Crystal, Space group, Case, Theory, Remark, Result
GaGeSnY2, "P21/m, no. 11", "Al on the Ga site, 1-in-6 replacement", r²SCAN+SOC, -, N(E) within ~0.4 eV of EF 0.478 states/eV per atom
FeMn3, -, "(0001)-oriented film, ~12 Å thick ({0001} of the parent hexagonal lattice), outermost Fe replaced by Co", DFT (PBEsol), -, average nearest-neighbor distance ⟨dNN⟩ 2.325 Å; thickness t measured between outermost atomic centres 9.718 Å; nearest-neighbour distance from a substitution site to the rest of the slab 2.358 Å
Cu2MgPtSc4, "R-3m, no. 166", "neutral vacancy on the Sc sublattice (8-fold site), vs. pure elements, 32 atoms/cell", HSE06 hybrid DFT, doubtful: it includes the strain energy of another functional's geometry, formation energy 1.58 eV
C3N5Ti8, "P-1, no. 2", "neutral N on the C site (site 2 of 2), supercell size: 32 atoms", r²SCAN+rVV10, -, N(E) within ~0.4 eV of EF 0.343 states/eV per atom
CoFeGe4La2, "Pm, no. 6", -, r2SCAN meta-GGA, -, N(E) within ~0.4 eV of EF 0.595 states/eV per atom; spin polarization near the Fermi level -14.75 %; maximum site-projected spin moment 2.020 μ_B
NH4At, P-43m, "(110) surface, 9.2 Å film", r2SCAN meta-GGA, -, CBM depth below vacuum 2.21 eV
Ga2BiSbO8, Cmmm, "(010) surface, 10.0 Å film", HSE06 hybrid DFT, -, theoretical Eg 2.05 eV
MgPt4Pd4, I4/mmm, -, DFT (PBEsol), -, N(E) within ~0.4 eV of EF 1.040 states/eV per atom
GeHfN2O, "Cc, no. 9", -, HSE06 hybrid DFT, -, theoretical Eg 4.82 eV
AuO6Sc3 (100) surface, "P-1, no. 2", film 6.4 angstroms in thickness, r2SCAN meta-GGA, -, CBM depth below vacuum 3.56 eV
Sc3Zr (110) surface, "P4/mmm, no. 123", film 4.5 angstroms in thickness, r²SCAN+SOC, -, work function φ 3.01 eV
InPd2Zr3 (110) surface, "P4/mmm, no. 123", film 6.6 angstroms in thickness, HSE06 hybrid DFT, -, N(E) within ~0.2 eV of EF 0.687 states/eV per atom
SiTi2Zn5 (100) surface, "Pbam, no. 55", film 13.7 angstroms in thickness, DFT (PBEsol), -, specific surface energy 2.08 J m⁻²
barium iron tantalate, "P4/mmm, no. 123", "neutral interstitial O, supercell size: 30 atoms", HSE06 hybrid DFT, not the ground state, N(E) within ~0.4 eV of EF 0.002 states/eV per atom; total spin moment per cell 15 μ_B; maximum site-projected spin moment 4.171 μ_B
Hf2In3Mg (100) surface, "Cmmm, no. 65", film 8.3 angstroms in thickness, r²SCAN+SOC, doubtful: it includes the strain energy of another functional's geometry, specific surface energy 1.49 J m⁻²
S6Ta3Te2W, "P1, no. 1", "Se on the S site (next to 2 Ta and 1 W), 1-in-24 replacement", DFT-LDA, doubtful: it includes the strain energy of another functional's geometry, substitution energy E_sub 0.76 eV